Computed values

## InAg$_2$Au$_3$ in P2/m, (001) facet, 6.4 Å thick layer
optB88-vdW results
calculated band gap: 0.0 eV

## Al$_5$Sc$_4$Mg in P4/mmm, (110) facet, 4.5 Å thick layer
hybrid DFT (HSE06) results
calculated band gap: 0.0 eV